Calculated properties

trigonal Cs2CmF6 (space group P-3m1) was studied in DFT (r2SCAN), where its separation of the two highest valence bands in the VBM spin channel equals 0.00 eV and its separation of the valence-band edges of the two spin channels equals 1.56 eV.